crystal; symmetry; case; method; remark; result
W2Sn2S5Te3; P3m1; -0.5% biaxial strain in the (0001) plane; rev-vdW-DF2; -; volume per atom 22.6 Å³/atom
Ta3Co2Ga6; Pmmn; -; PBE; -; "a 5.176 Å; b-axis length 8.362 Å; length of lattice vector c 7.589 Å"
Co₂NiZn₇O₁₀ (cobalt nickel zinc oxide); P3m1, #156; -; PBE+U; -; formation enthalpy -1.60 eV per atom
Ba₂SnTiO₆ (barium tin titanium oxide); P4/mmm, #123; at 8 GPa; HSE06; -; calculated minimum vertical band gap 4.418 eV
La₄Mn₃O₁₀ (lanthanum manganese oxide); I4/mmm, #139; -; r²SCAN; -; largest local spin magnetic moment μ_spin 4.080 Bohr magnetons
V2N; P42/mnm; -; MACE-MPA-0 (machine-learned potential); without LO-TO splitting; highest Γ-point phonon frequency 605 1/cm
Zn₃Ge₃P₄Cl₄; Imm2, #44; -; PBE; -; "a 7.556 Å; b-axis length 8.104 Å; length of lattice vector c 10.30 Å; density ρ 3.580 g/cm3; average nearest-neighbor distance 2.418 Å"
L10 PdPt; -; -; PBEsol; -; volume per atom 14.7 Å³/atom
Rb₄MnGe₂O₇; P1̄, #2; -; PBE+U; -; formation enthalpy -2.02 eV per atom
Sc2Al3B3N8; Pm; at 2 GPa; PBEsol; -; calculated minimum vertical band gap 2.094 eV
Na3LiBr4; P-43m; -; PBEsol; without LO-TO splitting; highest Γ-point phonon frequency 291 1/cm
intermetallic Ti₄Mo₂AlSn; R3̄m, #166; -; vdW-DF-C09; -; volume per atom 16.3 Å³/atom
Y4As2Te3; P-43m; -; PBE; -; volume per atom 38.2 Å³/atom
Y₃Sc₃FeSb₂ (yttrium scandium iron antimonide); Amm2, #38; +1% uniaxial strain along [010]; r²SCAN; -; "a 4.059 Å; b-axis length 13.77 Å; length of lattice vector c 7.910 Å; density ρ 5.265 g/cm3; average nearest-neighbor distance 2.884 Å; minimum first-shell distance around Fe 2.647 Å"
LiLaI₄ (lithium lanthanum iodide); Pmc2₁, #26; -; PET-MAD-S 1.6 (machine-learned potential); -; volume per atom 39.6 Å³/atom
KC8; P6/mmm; -; PBEsol; -; volume per atom 12.4 Å³/atom